Simulation summary

[r²SCAN+rVV10] Ta₂CN(110) (Cmc2₁, no. 36), 8.2 Å film: E_surf = 3.27 J m-2